* HfZrO4 (Pc), Al on Zr's site next to N on O's site, polar orthorhombic phase, Hf and Zr in alternate (001) planes, charge +1, spin 1/2, on the O site with 1 Hf and 2 Zr at a mean 2.11 Å, about C1 symmetry, nucleus: Zr with 7 O at 2.09 to 2.31 Å, 3.13 Å from the atom with the most spin: DFT-HSE06 quadrupole coupling eQVzz/h of ⁹¹Zr 23.6 MHz, field-gradient asymmetry η 0.31, net spin on the atom (in its Voronoi cell) 0.008 electrons, net s spin on the atom (in its PAW sphere) 0.002 electrons, net p spin on the atom (in its PAW sphere) 0.001 electrons, net d spin on the atom (in its PAW sphere) 0.005 electrons
* amorphous Ga2O3, O atom (bonded to 3 Ga at 1.86 to 1.90 Å) (the higher in coupling of 2 such), defect-free, quenched sample 8: HSE06 on r2SCAN geometries (remark: such values missed their lab check; a learned potential made the glass) quadrupole coupling C_Q of ¹⁷O 6.15 MHz
* adsorbate-free GaN(11-20), neutral Sb atom on N's site, slab model with a 1.14 nm² lateral cell: r2SCAN+rVV10 (remark: this method missed its lab check; includes a rearrangement of the surface) segregation energy from the fifth atomic layer to the second atomic layer (negative if favourable) -1.30 eV, segregation energy from the fifth atomic layer to the third atomic layer (negative if favourable) -0.49 eV
* gaseous CoCp(CO)(NMe3)⁺, doublet, cation of: carbonyl(cyclopentadienyl)(trimethylamine)cobalt: PBE0-D3(BJ)//ωB97X-D3(BJ) electronic energy of the quartet relative to the doublet 0.49 eV
* α-Al2O3 (R-3c), O vacancy defect neighboring a substitutional Ca impurity at the Al site, charge +2, spin 1/2, about C1 symmetry, nucleus: Al with 6 O at 1.83 to 1.97 Å, 1.89 Å from the atom with the most spin: DFT-HSE06 (remark: the isotropic part lacks core polarization) isotropic ²⁷Al hyperfine coupling a -22.5 MHz, axial ²⁷Al hyperfine coupling b (A∥ = a + 2b) 1.06 MHz
* GeO2 on Ge(001), Ge atom (bonded to 4 O at 1.74 to 1.76 Å; 5.4 Å into the amorphous GeO2 from the interface) in a stack: r2SCAN ΔSCF on HSE06 geometries (remark: atoms' shifts narrowly missed their lab check; one small model of the interface; includes this model's interface dipole) core-level Ge 2p binding-energy shift (relative to the mean line inside the Ge) 2.28 eV
* MoO2Cl2* → MoOCl2* + O* on Mo(110) precovered with 3.6 C2H5/nm², slab area 1.12 × 10⁻¹⁴ cm² per cell: harmonic transition-state theory on r2SCAN+rVV10//rev-vdW-DF2 (remark: the same calculation in rev-vdW-DF2 missed its lab check on clean surfaces' barriers; the layer rearranges into a higher form than its reference, and a lower one may exist; may be too fast, as any rise to the separated fragments isn't counted) log10 of the reaction probability per collision from the gas (300 °C, if the layer doesn't block it) 0.0
* O_i defect in amorphous In-Ga-Zn oxide, cation ratio In:Ga:Zn = 4:1:1, site whose relaxed q = 0 state is a peroxy group, bonds in Å: first O to Zn 2.01, In 2.21 and In 2.65, second O to In 2.20 and 2.26: DFT-HSE06 (remark: a learned potential made the glass; not checked against measurements, and a related check on crystals missed; the RPA puts such levels lower in energy; one site in one model; includes a lasting rearrangement of the glass) transition level below conduction band (0/-2) 0.41 eV
* RhCl2F + HF → RhClF2 + HCl (gas-phase protonolysis): collision-limit rate theory on CCSD(T)//ωB97X-D3(BJ) (remark: the same calculation in ωB97M-V missed its lab check on rates; no saddle was found, and the real rate may be far lower; a large T1 diagnostic) log10 of an upper bound on the rate constant in cm³ molecule⁻¹ s⁻¹ (100 °C, high-pressure limit) -16.8, log10 of an upper bound on the rate constant in cm³ molecule⁻¹ s⁻¹ (200 °C, high-pressure limit) -15.2, log10 of an upper bound on the rate constant in cm³ molecule⁻¹ s⁻¹ (300 °C, high-pressure limit) -14.2, log10 of an upper bound on the rate constant in cm³ molecule⁻¹ s⁻¹ (400 °C, high-pressure limit) -13.5
* Al(dmap)(CH3)2* → Al(CH3)2* + dmap* step on the aluminum-terminated NiAl(100) surface, dmap: 1-dimethylamino-2-propoxide: rev-vdW-DF2 Al-O distance in the transition state (breaking bond) 2.79 Å, magnitude of the transition state's imaginary frequency (rigid slab) 119 cm-1, net Bader charge on the adsorbate in the transition state -1.66 e, zero-point correction to the forward barrier -0.03 eV
* subsurface interstitial O under the Ru/Si-terminated CsCl-type RuSi(110) surface, the most weakly bound atom of an adsorbed layer of 9.6 O atoms/nm² (7 per cell), with the others left on the surface, most stable site up to 2.15 Å deep: rev-vdW-DF2 (remark: the layer reconstructs the surface, and other reconstructions may be lower; a whole plane shifted sideways, so it may depend on the slab's size; metastable, as a structure with another adatom moved lies lower) vibrational frequency of O in the fixed host (lowest of three modes) 224 cm⁻¹, vibrational frequency of O in the fixed host (middle of three modes) 322 cm⁻¹, vibrational frequency of O in the fixed host (highest of three modes) 753 cm⁻¹
* amorphous In-Ga oxide (In:Ga = 3:1), Ga atom (bonded to 4 O; 3.00 Å from the defect) at interstitial H (charge +1; as a hydroxyl; nearest metals Ga at 2.5 Å, In at 2.5 Å, Ga at 2.7 Å, In at 2.7 Å and Ga at 3.0 Å): DFT-r2SCAN (remark: not checked against measurements; a learned potential made the glass; includes a lasting rearrangement of the glass; without the cell's charged background, about 0.2 eV higher per unit of positive charge; with the core hole its sign may differ) initial-state Ga 1s binding-energy shift (relative to its element's mean in the defect-free film) -0.52 eV, initial-state Ga 1s binding-energy shift (relative to the same atom without the defect) -0.14 eV
* wurtzite AlN, substitutional Mg impurity at the Al site neighboring a substitutional Be impurity at the Al site, charge -1, spin 1/2, about Cs symmetry, nucleus: Al with 4 N at 1.87 to 1.90 Å, 1.9 Å from the atom with the most spin, mean of 2 alike: DFT-HSE06 quadrupole coupling eQVzz/h of ²⁷Al 3.40 MHz, field-gradient asymmetry η 0.41, net spin on the atom (in its Voronoi cell) -0.002 electrons, net s spin on the atom (in its PAW sphere) -0.003 electrons, net p spin on the atom (in its PAW sphere) -0.005 electrons, net d spin on the atom (in its PAW sphere) 0.003 electrons
* In-Zn-O in the amorphous phase (In:Zn at. ratio 1:5), O atom (bonded to 3 In and 1 Zn; to 2 In and 2 Zn without the defect; 3.80 Å from the defect) at interstitial H (charge -1; as a hydroxyl; nearest metals Zn at 2.3 Å, Zn at 2.3 Å, Zn at 2.6 Å, In at 2.6 Å and In at 2.6 Å): DFT-r2SCAN (remark: such values missed their lab check; a learned potential made the glass; metals trap two of the electrons, and in HSE06 such forms are almost never as stable as charge +1) quadrupole coupling C_Q of ¹⁷O 1.80 MHz, field-gradient asymmetry η 0.85
* InF3(01-12), ligand transfer F* + AlCl2(CH3) → Cl* + AlFCl(CH3), which hands Cl to a top In atom (originally bonded to 6 F), 1.17 nm² cell: ωB97M-V//r2SCAN+rVV10 (remark: not checked against measurements) adsorption energy before reaction (negative if bound) -2.34 eV
* monoclinic ZrO2 (P2_1/c), substitutional Si impurity at the Zr site neighboring a substitutional Ga impurity at the Zr site, charge 0, spin 1/2, about C1 symmetry, nucleus: O with 4 Zr at 2.15 to 2.36 Å, 2.51 Å from the atom with the most spin: PBEsol on HSE06 geometries (remark: a lower, rearranged state exists) isotropic ¹⁷O hyperfine coupling a -11.4 MHz, axial ¹⁷O hyperfine coupling b (A∥ = a + 2b) -8.13 MHz, quadrupole coupling eQVzz/h of ¹⁷O -0.90 MHz, net spin on the atom (in its Voronoi cell) 0.050 electrons
* vacancy of Mo beside O on Se's site in free-standing monolayer 2H-MoSe2: dielectric-dependent range-separated hybrid r2SCAN (remark: such values missed their lab check) transition level above valence band (+1/0) 0.42 eV, transition level below conduction band (+1/0) 2.02 eV, transition level relative to the vacuum level (+1/0) -5.57 eV, transition level above valence band (0/-1) 1.25 eV, transition level below conduction band (0/-1) 1.19 eV, transition level relative to the vacuum level (0/-1) -4.74 eV
* alpha-quartz GeO2 (P3121), F on O's site next to a vacancy of O, charge 0, spin 1/2, about C1 symmetry, nucleus: O with 2 Ge at 1.74 to 1.78 Å, 4.13 Å from the atom with the most spin: DFT-HSE06 (remark: this charge is never the stable one) net p spin on the atom (in its PAW sphere) 0.055 electrons
* bare Ta(110), reaction OMe* → H2C=O* + H* (ligand's decomposition on a metal; following MeOH → OMe* + H), 1.23 nm² cell: r2SCAN+rVV10 zero-point correction to the activation barrier -0.18 eV, zero-point correction to the reaction energy -0.17 eV
* In-Ga-O in the amorphous phase (In:Ga at. ratio 2:1), O atom (bonded to 1 In and 2 Ga; to 2 In and 2 Ga without the defect; 2.61 Å from the defect) at interstitial H (charge -1; as a hydroxyl; nearest metals In at 2.6 Å, In at 2.6 Å, In at 2.6 Å, Ga at 2.8 Å and In at 2.9 Å): LAK on r2SCAN geometries (remark: such values missed their lab check; a learned potential made the glass; it may ionize in a larger cell; metals trap two of the electrons, and in HSE06 such forms are almost never as stable as charge +1) quadrupole coupling C_Q of ¹⁷O 4.80 MHz
* amorphous In-Ga-Zn oxide (In:Ga:Zn = 2:3:1), Ga atom (bonded to 4 O; 3.10 Å from the defect) at interstitial H (charge +1; as a hydroxyl; nearest metals Ga at 2.5 Å, In at 2.7 Å, In at 2.9 Å, Zn at 3.1 Å and Ga at 3.1 Å): DFT-r2SCAN (remark: such values missed their lab check; a learned potential made the glass) quadrupole coupling C_Q of ⁷¹Ga -10.3 MHz, field-gradient asymmetry η 0.63
* WC (P-6m2), F diffusing interstitially, F kicks out C and occupies its site en route, parallel to [001], the direction of fastest transport, in 1 bar F2, dilute-solution approximation, ignoring compound precipitation: PBEsol + harmonic transition-state theory on rescaled r2SCAN geometries and vibrations (remark: not checked against measurements; a lower path may have been missed) log10 of the permeability in atoms/(m s) (100 °C) -64.3, log10 of the permeability in atoms/(m s) (400 °C) -27.5, log10 of the permeability in atoms/(m s) (800 °C) -10.4
* ZnS (F-43m), stretched along [100], otherwise unconstrained: DFT-r2SCAN (remark: this method missed its lab check; in r2SCAN an instability sets in before the peak) ideal tensile strength (first peak of the true stress) 32.2 GPa, ratio of the ideal strength to the Young's modulus 0.539
* hexagonal GaN, substitutional Mn impurity at the Ga site neighboring a substitutional F impurity at the N site, minimum-energy configuration at every charge state: DFT-HSE06 (remark: not checked against measurements) transition level above the valence band top at a hydrostatic volume change of -1.5% (+2/+1) 0.741 eV, transition level above the valence band top at a hydrostatic volume change of +1.5% (+2/+1) 0.694 eV, transition level above the valence band top at -2% biaxial strain in the (001) plane (+2/+1) 0.553 eV, transition level above the valence band top at +2% biaxial strain in the (001) plane (+2/+1) 0.723 eV, transition level above the valence band top at -1% strain under uniaxial stress along [100] in the most favourable orientation (+2/+1) 0.661 eV, transition level above the valence band top at +1% strain under uniaxial stress along [100] in the most favourable orientation (+2/+1) 0.720 eV